Calculated properties

Crystal  Space group  Case  Functional  Remark  Result
Ti8CdCu3  C2/m, #12  -  PET-MAD-S 1.6 (machine-learned potential)  doubtful: the cell and its end members may not have kept one structure  energy relative to the composition-weighted average of Ti2Cu and Ti2Cd in their I4/mmm forms 42.21 meV atom⁻¹
SnGe11  R3, #146  neutral Sn monovacancy, supercell size: 48 atoms, chemical potential limit: Sn-rich  HSE06  doubtful: it includes the strain energy of another functional's geometry  formation energy 3.06 eV
HfSn4S9Se  -  atomically thin sheet  HSE06  -  computed widest DOS gap near the Fermi level EF 1.442 eV; computed E_gap (HOMO-LUMO) 1.442 eV
Sr3Cu2Fe2As4  P-3m1  -  PBEsol  -  lattice parameter along the a axis 4.081 Å; cell parameter along the c axis 15.72 Å
In4AlAs5  I-4  Ga substituting for In, 1 in 16  PBEsol  -  substitutional energy -0.16 eV
scheelite-type YVO4  I41/a, #88  vanadium-site Te, 1 in every 4 substituted  LDA+U  -  total spin magnetic moment of the cell 0.996 Bohr magnetons; maximum site-projected spin moment 0.192 Bohr magnetons
MgNi2Cu3  R-3m, #166  -  PBEsol  -  B0 147 GPa
Al2C (10-10) surface  P63/mmc, #194  13.5 Å thick film  MS-B86bl  doubtful: it includes the strain energy of another functional's geometry  surface energy γ 1.17 J/m2
Mg2MoPd9  P4/mmm, #123  Mg-site Zn, 1 in every 8 substituted  HSEsol  -  density of states within about 0.4 eV of the Fermi energy 0.458 states/eV per atom
In3BiSe  P21/m  (100) surface, 13.0 Å film  HSE06  -  computed bandgap energy 0.00 eV
fluorite-type NiSi2  -  -  r2SCAN+rVV10  -  density of states within about 0.4 eV of the Fermi energy 0.278 states/eV per atom
B6P  R-3m, #166  -  PBEsol  -  volume 8.7 Å³ per atom
Ba3FeTa2O9  P-3m1  neutral O vacancy (next to 1 Fe and 1 Ta), 30-atom cell, from the pure elements  PBEsol  -  formation energy 5.82 eV
V2MnBr6  C2/m, #12  atomically thin sheet, 2L  r2SCAN+rVV10  not the ground state  total magnetic moment per atom 1.22 μB per atom
BeAg2SiSe4  I-4, #82  Ag-site Mn (site 1 of 2), 10% Mn doping  PBEsol  -  total spin magnetic moment of the cell 4.074 Bohr magnetons; maximum site-projected spin moment 3.698 Bohr magnetons
Li2HfF6  P-31m, #162  neutral H interstitial, cell size N_atoms = 27  HSE06  -  total spin magnetic moment of the cell 1 Bohr magnetons